[HSE06] HfO2/nitrided SiO2 bilayer on a (001)-oriented silicon substrate, Hf atom (bonded to 5 O at 1.94 to 2.21 Å; 3.8 Å into the amorphous HfO2 from the SiO2/HfO2 interface nearest the channel's upper face) in a stack (remark: one small model of the interface): ground-state Hf partial charge from intrinsic atomic orbitals = 1.53 e